wurtzite-structure GaN containing 8.33 at.% zinc and 8.33 at.% zirconium relative to total cations, +2% biaxially strained (0001) film, disorder represented by a single Ga₄₀Zn₄Zr₄N₄₈ SQS, concerted polarization flip through the flat-layered hexagonal structure by LDA (remark: the same calculation in r2SCAN+rVV10 missed its lab check; real films switch at far lower fields) → intrinsic coercive field from the path's steepest slope (forward) 29.8 MV/cm, intrinsic coercive field from the path's steepest slope (backward) 30.1 MV/cm
amorphous indium gallium zinc oxide with an atomic ratio of In:Ga:Zn = 5:1:3, O atom (bonded to 3 In and 1 Zn at 1.94 to 2.28 Å), sample 6, generated by quenching, no defect introduced by LAK on r²SCAN geometries (remark: such values missed their lab check; a learned potential made the glass) → quadrupole coupling C_Q of ¹⁷O -1.57 MHz
beta-Ga₂O₃, Mg–Be complex (Mg_Ga–Be_Ga), charge -1, spin 1/2, on the Ga site with 4 O at a mean 1.84 Å and the Ga site with 6 O at a mean 2.00 Å, about C1 symmetry, nucleus: O with 1 Be at 1.73 Å, 1 Ga at 1.91 Å and 1 Mg at 2.17 Å, with the most spin by PBEsol on HSE06 geometries → isotropic ¹⁷O hyperfine coupling a -26.7 MHz, axial ¹⁷O hyperfine coupling b (A∥ = a + 2b) -88.5 MHz, quadrupole coupling eQVzz/h of ¹⁷O -7.01 MHz, net spin on the atom (in its Voronoi cell) 0.584 electrons
In-Ga-O in the amorphous phase (In:Ga at. ratio 1:5), Ga atom (neighbours O at 1.90, 1.93, 1.94 and 1.99 Å; H at 1.67 Å; nearest metal Ga at 2.94 Å; 1.67 Å from the defect) at an O vacancy holding two H (charge 0; as two H on metals; the missing O was bonded to 3 Ga; nearest metals Ga at 2.0 Å, Ga at 2.1 Å, Ga at 2.5 Å, Ga at 3.4 Å and In at 3.5 Å) by r²SCAN ΔSCF (remark: not checked against measurements; a learned potential made the glass) → core-level Ga 2p binding-energy shift (relative to its element's mean in the defect-free film) 0.26 eV
Al/Ru-terminated RuAl(110) with adsorbed CH₂CNH by rev-vdW-DF2 (remark: this method missed its lab check) → adsorption energy (negative if bound) -2.61 eV, formation energy (against CH4(g), NH3(g) and H2(g)) 1.70 eV
HfZrO₄ in Pc, N–La complex (N_O–La_Hf), polar orthorhombic phase, Hf and Zr in alternate (001) planes, charge +1, spin 1/2, on the O site with 2 Hf and 2 Zr at a mean 2.19 Å, about C1 symmetry, nucleus: Zr with 7 O at 2.00 to 2.38 Å and 1 N at 2.15 Å, 2.15 Å from the atom with the most spin by r²SCAN on HSE06 geometries (remark: this charge is never the stable one; the isotropic part lacks core polarization; in a test radical the isotropic part was over 25% off the all-electron value) → axial ⁹¹Zr hyperfine coupling b (A∥ = a + 2b) -0.47 MHz
In-Zn-O in the amorphous phase (In:Zn at. ratio 5:1), In atom (bonded to 5 O at 2.04 to 2.24 Å), sample 4, generated by quenching, no defect introduced by LAK on r²SCAN geometries (remark: such values missed their lab check, which had only other elements; a learned potential made the glass) → quadrupole coupling C_Q of ¹¹⁵In 92 MHz
post-reaction complex for the gas-phase ligand metathesis WH(O)₂Cl + AlH₃ → WH₂(O)₂ + AlH₂Cl, 2S+1 = 1 by ωB97X-D3(BJ) → entropy at 298 K and 1 bar relative to the separated reactants -152.2 J/(mol K), O-Al distance (additional bond between the two reactants) 1.81 Å, O-Al Mayer bond order (additional bond between the two reactants) 0.79, total Hirshfeld charge on the first reactant's atoms -0.04 e
W in Im-3m, ordered alloy with Rh on 1 of 16 W sites, neutral W15Rh cell of symmetry Pm-3m, in tension along [100], other stresses relaxed by PBEsol → true tensile stress (at 13.8% tensile strain) 23.0 GPa, true tensile stress (at 15% tensile strain) 22.0 GPa
ZrO₂(1̄11) (monoclinic, clean surface), S atom (in CH3S; bonded to C, and to 2 Zr of the surface; accepting an H bond from O) of reacted MeSH (split into CH3S (on Zr) and H (on O)), adsorbed at a surface density of 0.75 × 10¹⁴ per cm² by r²SCAN+rVV10 (remark: other products may be lower) → bond length S-C 1.82 Å, shortest bond length S-Zr (to the surface) 2.63 Å, longest bond length S-Zr (to the surface) 3.06 Å, hydrogen-bond length from H to its acceptor (accepted from O) 2.44 Å, height above the adsorbate-free surface's top heavy atom 0.9 Å
Ge–Si bond oxidation in GeH(OH)₂-SiH₃ (SiGe cluster model) by aqueous H₂SO₅, 3 more explicit waters, c(etchant) = 1 mol/L, etchant preassembled, oxidation in multiple steps by ωB97M-V/SMD//B3LYP-D4 (remark: this method missed its lab check) → electronic energy of the product complex relative to the separated reactants -513.4 kJ/mol
amorphous indium gallium zinc oxide with an atomic ratio of In:Ga:Zn = 1:1:4, O atom (bonded to 1 In and 3 Zn at 1.94 to 2.16 Å), sample 5, generated by quenching, no defect introduced by r²SCAN with semicore states (remark: such values missed their lab check; a learned potential made the glass) → quadrupole coupling C_Q of ¹⁷O 1.41 MHz